DFT results

Compound; Case; Method; Remark; Result
porous low-k organosilicate glass (SiCOH) with two methyl groups per three Si atoms (simulated as Si27C18O45H54); reaction Si-CH3 + H2S → Si-SH + CH4 of one molecule with one Si-CH3 bond, at one 1.84 Å bond picked as typical, with the attacked Si bonded to O at 1.62, O at 1.62, O at 1.64 and C at 1.84 Å, and the leaving C to H at 1.09, H at 1.09, H at 1.10 and Si at 1.84 Å at angles of 111°, 111° and 111° to the bond; transition-state theory on r²SCAN+rVV10; "not checked against measurements; the glass is a bond-switching model; no tunnelling or back reaction"; log₁₀ A (pre-exponential factor A in s⁻¹, with zero-point correction, 900 °C) 11.2
Si44O66 model of amorphous SiOₓ with x = 1.5; reaction Si-O + H2 → Si-H + H-O of one molecule with one Si-O bond, at one 1.62 Å bond picked as typical, with the attacked Si bonded to 3 O and 1 Si, and the leaving O to 2 Si at an angle of 148° to the bond; transition-state theory on r²SCAN+rVV10; "not checked against measurements; the glass is a bond-switching model; no tunnelling or back reaction"; "log₁₀ A (pre-exponential factor A in s⁻¹, with zero-point correction, 25 °C) 11.5; common logarithm of the rate constant in s⁻¹ at T = 400 °C, given a molecule neighboring the bond -8.8; log10 of the reaction rate per bond in s⁻¹ at 400 °C, in equilibrium with the gas at 1 bar -13.8; log₁₀ A (pre-exponential factor A in s⁻¹, with zero-point correction, 400 °C) 11.4; common logarithm of the rate constant in s⁻¹ at T = 900 °C, given a molecule neighboring the bond -0.3; log10 of the reaction rate per bond in s⁻¹ at 900 °C, in equilibrium with the gas at 1 bar -5.1"
amorphous HfAl2O5; reaction Al-O + H2 → Al-H + H-O of one molecule with one Al-O bond, at one 1.66 Å bond picked for a low transition state, with the attacked Al bonded to 4 O, and the leaving O to 2 Al at an angle of 139° to the bond; transition-state theory on r²SCAN+rVV10; "not checked against measurements; a learned potential made the glass; other bonds change too; the attacked bond doesn't fully break; no tunnelling or back reaction"; "log₁₀ A (pre-exponential factor A in s⁻¹, with zero-point correction, 25 °C) 11.5; log₁₀ A (pre-exponential factor A in s⁻¹, with zero-point correction, 400 °C) 12.0; log₁₀ A (pre-exponential factor A in s⁻¹, with zero-point correction, 900 °C) 12.0"
BPSG (Si28B6P4O75 model, Si:B:P = 14:3:2); reaction P-O + HBr → P-Br + H-O of one molecule with one P-O bond, at one 1.56 Å bond picked as typical, with the attacked P bonded to 4 O, and the leaving O to 1 P and 1 Si at an angle of 138° to the bond; transition-state theory on r²SCAN+rVV10; "not checked against measurements; the glass is a bond-switching model; rough, as the saddle's unstable mode wasn't resolved; no tunnelling or back reaction"; "log₁₀ A (pre-exponential factor A in s⁻¹, with zero-point correction, 25 °C) 11.3; log₁₀ A (pre-exponential factor A in s⁻¹, with zero-point correction, 400 °C) 11.9; log₁₀ A (pre-exponential factor A in s⁻¹, with zero-point correction, 900 °C) 12.0"
amorphous SiO2 of low density; reaction Si-O + H2 → Si-H + H-O of one molecule with one Si-O bond, at one 1.63 Å bond picked for a low transition state, with the attacked Si bonded to 4 O, and the leaving O to 2 Si at an angle of 125° to the bond; transition-state theory on r²SCAN+rVV10; "not checked against measurements; the glass is a bond-switching model; no tunnelling or back reaction"; log₁₀ A (pre-exponential factor A in s⁻¹, with zero-point correction, 900 °C) 9.0
organosilicate glass (SiCOH) with CH3/Si = 1 (Si22C22O33H66 model); reaction Si-CH3 + CH3OH → Si-OCH3 + CH4 of one molecule with one Si-CH3 bond, at one 1.84 Å bond picked for a low transition state, with the attacked Si bonded to 3 O and 1 C, and the leaving C to 3 H and 1 Si at angles of 111°, 111° and 112° to the bond; transition-state theory on r²SCAN+rVV10; "not checked against measurements; the glass is a bond-switching model; no tunnelling or back reaction"; "log₁₀ A (pre-exponential factor A in s⁻¹, with zero-point correction, 25 °C) 13.9; common logarithm of the rate constant in s⁻¹ at T = 400 °C, given a molecule neighboring the bond -2.7; log10 of the reaction rate per bond in s⁻¹ at 400 °C, in equilibrium with the gas at 1 bar -6.3; log₁₀ A (pre-exponential factor A in s⁻¹, with zero-point correction, 400 °C) 12.6; common logarithm of the rate constant in s⁻¹ at T = 900 °C, given a molecule neighboring the bond 3.5; log10 of the reaction rate per bond in s⁻¹ at 900 °C, in equilibrium with the gas at 1 bar -1.5"
non-crystalline Zr2Al2O7; reaction Zr-O + H2 → Zr-H + H-O of one molecule with one Zr-O bond, at one 2.16 Å bond picked as typical, with the attacked Zr bonded to 6 O, and the leaving O to 1 Al and 2 Zr at angles of 117° and 125° to the bond; transition-state theory on r²SCAN+rVV10; "not checked against measurements; a learned potential made the glass; other bonds change too; the attacked bond doesn't fully break; no tunnelling or back reaction"; "log₁₀ A (pre-exponential factor A in s⁻¹, with zero-point correction, 25 °C) 12.8; log₁₀ A (pre-exponential factor A in s⁻¹, with zero-point correction, 400 °C) 12.6; log₁₀ A (pre-exponential factor A in s⁻¹, with zero-point correction, 900 °C) 12.4"
non-crystalline ZnSnO3; reaction Sn-O + NH3 → Sn-NH2 + H-O of one molecule with one Sn-O bond, at one 1.96 Å bond picked for a low transition state, with the attacked Sn bonded to 5 O, and the leaving O to 1 Sn and 2 Zn at angles of 110° and 112° to the bond; transition-state theory on r²SCAN+rVV10; "not checked against measurements; a learned potential made the glass; other bonds change too; rough, as the saddle's unstable mode wasn't resolved; the attacked bond doesn't fully break; a higher saddle may lie on the way; no tunnelling or back reaction"; "log₁₀ A (pre-exponential factor A in s⁻¹, with zero-point correction, 25 °C) 14.3; log₁₀ A (pre-exponential factor A in s⁻¹, with zero-point correction, 400 °C) 13.6; log₁₀ A (pre-exponential factor A in s⁻¹, with zero-point correction, 900 °C) 13.4"
hydrogenated amorphous silicon, with 10% H (modelled as H12Si108); reaction Si-Si + HCl → Si-Cl + H-Si of one molecule with one Si-Si bond, at one 2.29 Å bond picked for a low transition state, with the attacked Si bonded to 4 Si, and the leaving Si to 4 Si at angles of 62°, 111° and 138° to the bond; transition-state theory on r²SCAN+rVV10; "not checked against measurements; a learned potential made the glass; the attacked bond doesn't fully break; no tunnelling or back reaction"; "log₁₀ A (pre-exponential factor A in s⁻¹, with zero-point correction, 25 °C) 14.0; common logarithm of the rate constant in s⁻¹ at T = 400 °C, given a molecule neighboring the bond 12.6; log₁₀ A (pre-exponential factor A in s⁻¹, with zero-point correction, 400 °C) 13.4; common logarithm of the rate constant in s⁻¹ at T = 900 °C, given a molecule neighboring the bond 12.8; log₁₀ A (pre-exponential factor A in s⁻¹, with zero-point correction, 900 °C) 13.3"
Si-rich hydrogenated amorphous silicon nitride (a-SiN:H, 13 at.% H, Si52N56H16 supercell); reaction Si-H + H2 → Si-H + H2 of one molecule with one Si-H bond, at one 1.48 Å bond picked as typical, with the attacked Si bonded to 1 H and 3 N, and the leaving H to 1 Si; transition-state theory on r²SCAN+rVV10; "not checked against measurements; the glass is a bond-switching model; other bonds change too; no tunnelling or back reaction"; "log₁₀ A (pre-exponential factor A in s⁻¹, with zero-point correction, 25 °C) 11.8; common logarithm of the rate constant in s⁻¹ at T = 400 °C, given a molecule neighboring the bond -7.3; log10 of the reaction rate per bond in s⁻¹ at 400 °C, in equilibrium with the gas at 1 bar -12.0; log₁₀ A (pre-exponential factor A in s⁻¹, with zero-point correction, 400 °C) 11.6; common logarithm of the rate constant in s⁻¹ at T = 900 °C, given a molecule neighboring the bond 0.6; log10 of the reaction rate per bond in s⁻¹ at 900 °C, in equilibrium with the gas at 1 bar -4.1"
amorphous silicon oxyfluoride (SiOF) whose F atomic fraction is 7% (represented by Si36F8O68); reaction Si-F + H2S → Si-SH + HF of one molecule with one Si-F bond, at one 1.58 Å bond picked for a low transition state, with the attacked Si bonded to 1 F and 3 O, and the leaving F to 1 Si; transition-state theory on r²SCAN+rVV10; "not checked against measurements; the glass is a bond-switching model; no tunnelling or back reaction"; log₁₀ A (pre-exponential factor A in s⁻¹, with zero-point correction, 900 °C) 11.2
amorphous MgAl2O4; reaction Al-O + HF → Al-F + H-O of one molecule with one Al-O bond, at one 1.76 Å bond picked for a low transition state, with the attacked Al bonded to 4 O, and the leaving O to 2 Al and 1 Mg at angles of 109° and 151° to the bond; transition-state theory on r²SCAN+rVV10; "not checked against measurements; a learned potential made the glass; other bonds change too; includes the molecule's move from another atom, where it may react more easily; rough, as the saddle's unstable mode wasn't resolved; the attacked bond doesn't fully break; a higher saddle may lie on the way; no tunnelling or back reaction"; "log₁₀ A (pre-exponential factor A in s⁻¹, with zero-point correction, 25 °C) 12.5; log₁₀ A (pre-exponential factor A in s⁻¹, with zero-point correction, 400 °C) 12.6; log₁₀ A (pre-exponential factor A in s⁻¹, with zero-point correction, 900 °C) 12.6"
amorphous GeSe2; reaction Ge-Se + HF → Ge-F + H-Se of one molecule with one Ge-Se bond, at one 2.56 Å bond picked for a low transition state, with the attacked Ge bonded to 2 Se, and the leaving Se to 2 Ge at an angle of 111° to the bond; transition-state theory on r²SCAN+rVV10; "not checked against measurements; a learned potential made the glass; other bonds change too; no tunnelling or back reaction"; log₁₀ A (pre-exponential factor A in s⁻¹, with zero-point correction, 900 °C) 12.5
sp²-bonded a-BN; reaction B-N + HBr → B-Br + H-N of one molecule with one B-N bond, at one 1.44 Å bond picked as typical, with the attacked B bonded to 3 N, and the leaving N to 3 B at angles of 110° and 119° to the bond; transition-state theory on r²SCAN+rVV10; "not checked against measurements; the glass is a bond-switching model; the highest of 3 saddles; no tunnelling or back reaction"; "log₁₀ A (pre-exponential factor A in s⁻¹, with zero-point correction, 25 °C) 13.1; common logarithm of the rate constant in s⁻¹ at T = 400 °C, given a molecule neighboring the bond -4.8; log10 of the reaction rate per bond in s⁻¹ at 400 °C, in equilibrium with the gas at 1 bar -16.3; log₁₀ A (pre-exponential factor A in s⁻¹, with zero-point correction, 400 °C) 12.6; common logarithm of the rate constant in s⁻¹ at T = 900 °C, given a molecule neighboring the bond 2.4; log10 of the reaction rate per bond in s⁻¹ at 900 °C, in equilibrium with the gas at 1 bar -7.2"
amorphous Al3O3N; reaction Al-N + NH3 → Al-NH2 + H-N of one molecule with one Al-N bond, at one 1.88 Å bond picked for a low transition state and for a low product, with the attacked Al bonded to 4 O and 1 N, and the leaving N to 4 Al at angles of 89°, 109° and 110° to the bond; transition-state theory on r²SCAN+rVV10; "not checked against measurements; a learned potential made the glass; other bonds change too; includes the molecule's move from another atom, where it may react more easily; the attacked bond doesn't fully break; no tunnelling or back reaction"; "log₁₀ A (pre-exponential factor A in s⁻¹, with zero-point correction, 25 °C) 14.9; log₁₀ A (pre-exponential factor A in s⁻¹, with zero-point correction, 400 °C) 13.8; log₁₀ A (pre-exponential factor A in s⁻¹, with zero-point correction, 900 °C) 13.5"
amorphous silicon oxycarbide with 9% C and no H (modelled as Si42C10O64); reaction Si-C + H2S → Si-SH + H-C of one molecule with one Si-C bond, at one 1.88 Å bond picked as typical, with the attacked Si bonded to 2 O and 2 C, and the leaving C to 4 Si at angles of 87°, 109° and 139° to the bond; transition-state theory on r²SCAN+rVV10; "not checked against measurements; the glass is a bond-switching model; no tunnelling or back reaction"; "log₁₀ A (pre-exponential factor A in s⁻¹, with zero-point correction, 25 °C) 12.1; common logarithm of the rate constant in s⁻¹ at T = 400 °C, given a molecule neighboring the bond -5.8; log10 of the reaction rate per bond in s⁻¹ at 400 °C, in equilibrium with the gas at 1 bar -9.1; log₁₀ A (pre-exponential factor A in s⁻¹, with zero-point correction, 400 °C) 11.4; common logarithm of the rate constant in s⁻¹ at T = 900 °C, given a molecule neighboring the bond 1.3; log10 of the reaction rate per bond in s⁻¹ at 900 °C, in equilibrium with the gas at 1 bar -3.0"
non-crystalline Na2Si2O5; reaction Na-O + H2 → Na-H + H-O of one molecule with one Na-O bond, at one 2.24 Å bond picked as typical, with the attacked Na bonded to 5 O, and the leaving O to 1 Si and 3 Na at angles of 86°, 116° and 120° to the bond; transition-state theory on r²SCAN+rVV10; "not checked against measurements; a learned potential made the glass; other bonds change too; rough, as the saddle's unstable mode wasn't resolved; the attacked bond doesn't fully break; no tunnelling or back reaction"; "log₁₀ A (pre-exponential factor A in s⁻¹, with zero-point correction, 25 °C) 12.2; log₁₀ A (pre-exponential factor A in s⁻¹, with zero-point correction, 400 °C) 11.6; log₁₀ A (pre-exponential factor A in s⁻¹, with zero-point correction, 900 °C) 11.4"
amorphous SiOCN containing 11 atomic percent hydrogen (modeled as Si40O40N18C10H14); reaction Si-C + CH3OH → Si-OCH3 + H-C of one molecule with one Si-C bond, at one 1.91 Å bond picked for a low transition state, with the attacked Si bonded to 1 O and 3 C, and the leaving C to 4 Si at angles of 106°, 107° and 122° to the bond; transition-state theory on r²SCAN+rVV10; "not checked against measurements; the glass is a bond-switching model; no tunnelling or back reaction"; "log₁₀ A (pre-exponential factor A in s⁻¹, with zero-point correction, 25 °C) 13.6; common logarithm of the rate constant in s⁻¹ at T = 400 °C, given a molecule neighboring the bond -0.5; log10 of the reaction rate per bond in s⁻¹ at 400 °C, in equilibrium with the gas at 1 bar -4.1; log₁₀ A (pre-exponential factor A in s⁻¹, with zero-point correction, 400 °C) 12.4; common logarithm of the rate constant in s⁻¹ at T = 900 °C, given a molecule neighboring the bond 4.7; log10 of the reaction rate per bond in s⁻¹ at 900 °C, in equilibrium with the gas at 1 bar -0.5"
organosilicate glass (SiCOH) with CH2 as a quarter of its bridges (modelled as Si32C16O48H32); reaction Si-C + H2S → Si-SH + H-C of one molecule with one Si-C bond, at one 1.9 Å bond picked for a low product, with the attacked Si bonded to 1 O and 3 C, and the leaving C to 2 H and 2 Si at angles of 108°, 109° and 117° to the bond; transition-state theory on r²SCAN+rVV10; "not checked against measurements; the glass is a bond-switching model; no tunnelling or back reaction"; log₁₀ A (pre-exponential factor A in s⁻¹, with zero-point correction, 900 °C) 13.4
non-crystalline CaMgSi2O6; reaction Si-O + NH3 → Si-NH2 + H-O of one molecule with one Si-O bond, at one 1.68 Å bond picked as typical, with the attacked Si bonded to 4 O, and the leaving O to 2 Si and 1 Mg at angles of 96° and 126° to the bond; transition-state theory on r²SCAN+rVV10; "not checked against measurements; a learned potential made the glass; other bonds change too; includes the molecule's move from another atom, where it may react more easily; rough, as the saddle's unstable mode wasn't resolved; no tunnelling or back reaction"; "log₁₀ A (pre-exponential factor A in s⁻¹, with zero-point correction, 25 °C) 14.8; log₁₀ A (pre-exponential factor A in s⁻¹, with zero-point correction, 400 °C) 13.7; log₁₀ A (pre-exponential factor A in s⁻¹, with zero-point correction, 900 °C) 13.4"
Si40O70 model of amorphous SiOₓ with x = 1.75; reaction Si-O + HBr → Si-Br + H-O of one molecule with one Si-O bond, at one 1.63 Å bond picked as typical, with the attacked Si bonded to 4 O, and the leaving O to 2 Si at an angle of 137° to the bond; transition-state theory on r²SCAN+rVV10; "not checked against measurements; the glass is a bond-switching model; rough, as the saddle's unstable mode wasn't resolved; no tunnelling or back reaction"; log₁₀ A (pre-exponential factor A in s⁻¹, with zero-point correction, 900 °C) 11.5
non-crystalline SiC hydrogenated to 42 at.% H (cell formula Si40C44H60); reaction Si-H + H2S → Si-SH + H2 of one molecule with one Si-H bond, at one 1.49 Å bond picked for a low product, with the attacked Si bonded to 1 H and 3 C, and the leaving H to 1 Si; transition-state theory on r²SCAN+rVV10; "not checked against measurements; the glass is a bond-switching model; no tunnelling or back reaction"; "log₁₀ A (pre-exponential factor A in s⁻¹, with zero-point correction, 25 °C) 14.6; common logarithm of the rate constant in s⁻¹ at T = 400 °C, given a molecule neighboring the bond 3.7; log10 of the reaction rate per bond in s⁻¹ at 400 °C, in equilibrium with the gas at 1 bar -9.9; log₁₀ A (pre-exponential factor A in s⁻¹, with zero-point correction, 400 °C) 13.6; common logarithm of the rate constant in s⁻¹ at T = 900 °C, given a molecule neighboring the bond 7.6; log10 of the reaction rate per bond in s⁻¹ at 900 °C, in equilibrium with the gas at 1 bar -3.4"
amorphous GeO2; reaction Ge-O + CH3OH → Ge-OCH3 + H-O of one molecule with one Ge-O bond, at one 1.76 Å bond picked as typical, with the attacked Ge bonded to 4 O, and the leaving O to 2 Ge at an angle of 116° to the bond; transition-state theory on r²SCAN+rVV10; "not checked against measurements; a learned potential made the glass; the highest of 2 saddles; a higher saddle may lie on the way; no tunnelling or back reaction"; log₁₀ A (pre-exponential factor A in s⁻¹, with zero-point correction, 900 °C) 13.4
non-crystalline Hf2Si2O5N2; reaction Si-O + H2 → Si-H + H-O of one molecule with one Si-O bond, at one 1.59 Å bond picked as typical, with the attacked Si bonded to 2 O and 2 N, and the leaving O to 1 Si and 1 Hf at an angle of 171° to the bond; transition-state theory on r²SCAN+rVV10; "not checked against measurements; a learned potential made the glass; other bonds change too; the attacked bond doesn't fully break; no tunnelling or back reaction"; "log₁₀ A (pre-exponential factor A in s⁻¹, with zero-point correction, 25 °C) 11.4; log₁₀ A (pre-exponential factor A in s⁻¹, with zero-point correction, 400 °C) 11.3; log₁₀ A (pre-exponential factor A in s⁻¹, with zero-point correction, 900 °C) 11.2"